Simulation summary

## amorphous HfO2 on amorphous Al2O3, Hf atom (bonded to 8 O at 2.03 to 2.76 Å; 2.3 Å into the amorphous HfO2 from the interface) in a stack
HSE06 ΔSCF results
remark: atoms' shifts narrowly missed their lab check; one small model of the interface; the frozen core made Hf's shifts 21% too large in test molecules
core-level Hf 4f binding-energy shift (relative to the mean line inside the amorphous HfO2): 0.42 eV

## a-HfO2-coated MoS2 monolayer, Hf atom (bonded to 6 O at 1.98 to 2.28 Å; 2.7 Å from the defect's centre; 2.3 Å into the amorphous HfO2 from the interface) at interstitial H (charge +1; 0.2 Å into the amorphous HfO2 from the interface) in a stack
r²SCAN ΔSCF on HSE06+D3(BJ) geometries results
remark: atoms' shifts narrowly missed their lab check; one small model of the interface; the frozen core made Hf's shifts 21% too large in test molecules
core-level Hf 4f binding-energy shift (relative to the mean line inside the amorphous HfO2 without the defect): 0.37 eV